Simulation summary

* monoclinic HfO2 in P21/c, C_O, threefold-coordinated O site, charge state +4, C relaxed off-site into an interstitial–vacancy-like configuration, free-carrier scattering neglected, directionally averaged: PBEsol (partly with r2SCAN force constants) + T-matrix and Boltzmann transport (remark: the same calculation in r2SCAN missed its lab check on dopants that give free carriers; the defect's scattering is probably a little low; the host's anharmonic force constants fit less well than usual) defect concentration for a 10% reduction in lattice thermal conductivity at 300 K 1.8e+19 per cm³, defect concentration for a 50% reduction in lattice thermal conductivity at 300 K 2.7e+20 per cm³
* amorphous Sc2O3, one H2O molecule, at one cell's lowest site, centred 2.3 Å from the nearest atom of the undisturbed glass, closest contact H to O 1.46 Å, at rest: r2SCAN+rVV10 (remark: a learned potential made the glass; for the intact gas, which may also react with the glass) 7th highest harmonic frequency of the guest (host atoms fixed) 450 cm^-1, 8th highest harmonic frequency of the guest (host atoms fixed) 300 cm^-1, 9th highest harmonic frequency of the guest (host atoms fixed) 220 cm^-1
* amorphous SiO2 with 4.1 OH per nm², reaction [CHO2]* + Ru(EtCp)2 → EtCp* + [CHO2]Ru(EtCp) (Ru(EtCp)2 = bis(ethylcyclopentadienyl)ruthenium) at a full inhibitor layer of HCOOH (bound by HCOOH + OH* → CHO2* + H2O; 4.1 per nm²), 1.45 nm² cell, gas at 10 Pa: transition-state theory on ωB97M-V//r2SCAN+rVV10 (remark: not checked against measurements; from a constrained structure, not a true saddle; one patch of a glass that a learned potential made; the slab has a lower form; with estimated vibrations) log10 of the net rate per site in s⁻¹ at 150 °C, for this reaction in the absence of competing ones -37.5, log10 of the net rate per site in s⁻¹ at 250 °C, for this reaction in the absence of competing ones -31.0, log10 of the net rate per site in s⁻¹ at 350 °C, for this reaction in the absence of competing ones -26.5
* amorphous InGaZnO4 (a-InGaZnO4), In atom (neighbours O at 2.09, 2.10, 2.18, 2.18 and 2.21 Å; nearest metal Zn at 3.26 Å; 4.86 Å from the defect) at an O vacancy (charge +1; the missing O was bonded to 2 In and 1 Ga; nearest metals In at 2.1 Å, In at 2.2 Å, Ga at 3.0 Å, In at 3.2 Å and Ga at 3.5 Å): HSE06 on r2SCAN geometries (remark: a learned potential made the glass; it may ionize in a larger cell; this form is never the stable one in HSE06) s-channel spin population in the atom's projector augmented-wave sphere 0.008 electrons, p-projected spin density integrated over the atomic PAW sphere 0.005 electrons, net spin of d character in the atom's projector augmented-wave sphere 0.001 electrons
* CH4 adsorbed on Si-terminated ZrSi2(021) (axes c < a < b): rev-vdW-DF2 (remark: this method missed its lab check) adsorption energy E_ads (negative = bound) -0.12 eV
* reaction Rh(C2H4)2(Cp)* → Rh(cyclo[CCHCHCHCH])(C2H4)2* + H* on Si-terminated MnP-type RhSi(011) (axes b < a < c): harmonic transition-state theory on optB88-vdW//rev-vdW-DF2 (remark: the same calculation in rev-vdW-DF2 missed its lab check on barriers) log10(kf/s⁻¹) at 200 °C 6.9, log10(kf/s⁻¹) at 300 °C 7.9, log10(kf/s⁻¹) at 400 °C 8.7, log10 of the reverse rate constant in s⁻¹ at 300 °C, per site at unit coverages -1.1, log10 of the reaction probability per gas-surface collision at 300 °C -1.3
* gaseous InMeF2, name: difluoro(methyl)indium: ωB97M-V//ωB97X-D3(BJ) C 2p character of the orbital vacated on vertical ionization 51 %, F 2p character of the orbital vacated on vertical ionization 31 %, In 5s character of the orbital vacated on vertical ionization 7 %, root-mean-square orbital radius r_rms of the electron removed by vertical ionization 1.9 Å
* CrSi2-type NbGe2, at the r2SCAN equilibrium geometry: r2SCAN + spin-orbit coupling + Boltzmann transport with a constant mean free path (remark: the same calculation in r2SCAN missed its lab check) effective carrier density derived from the magnitude of the averaged Hall coefficient at 295 K 2.41 ×10²² cm⁻³, μH/λ at 295 K (mean free path λ in nm) 1.45 cm²/Vs
* gas-phase reaction SeH(OiPr) → Se + iPrOH: PBE0-D3(BJ) (remark: not checked against measurements) ΔrH(298 K) 98.8 kJ/mol, ΔrS(298 K, 1 bar) 127 J/(mol K)
* a 5-atom Ag cluster on Ta(110), lowest form found, unreacted with the surface: r2SCAN+rVV10 (remark: this method missed its lab check) cluster binding energy per atom vs. separated adatoms on the surface (positive = bound) 0.03 eV, energy required to detach a single atom from the cluster onto the bare surface as an isolated adatom 0.04 eV, excess energy per atom relative to the bulk metal -0.31 eV, binding energy per atom relative to free atoms (positive = bound) 3.49 eV, binding energy relative to separate adsorbed clusters of 3 and 2 atoms (positive if bound) 0.08 eV
* AlN, As_N, N_defect = 1E+20 cm-3, zero defect charge: r2SCAN + T-matrix and Boltzmann transport (remark: this method missed its lab check) mean phonon-defect scattering rate τ⁻¹ at 2 THz from the force-constant perturbation VK alone 0.27 ns⁻¹, mean phonon-defect scattering rate τ⁻¹ at 3 THz from the force-constant perturbation VK alone 1.7 ns⁻¹, mean phonon-defect scattering rate τ⁻¹ at 4 THz from the force-constant perturbation VK alone 7.9 ns⁻¹, mean phonon-defect scattering rate τ⁻¹ at 6 THz from the force-constant perturbation VK alone 140 ns⁻¹, mean phonon-defect scattering rate τ⁻¹ at 8 THz from the force-constant perturbation VK alone 110 ns⁻¹, mean phonon-defect scattering rate τ⁻¹ at 12 THz from the force-constant perturbation VK alone 84 ns⁻¹
* gas-phase dissociative electron attachment e⁻ + TiCl3(StBu) → TiCl2(StBu)⁻ + Cl: B2GP-PLYP-D3(BJ)//ωB97X-D3(BJ) (remark: not checked against measurements) thermochemical threshold at 0 K 2.56 eV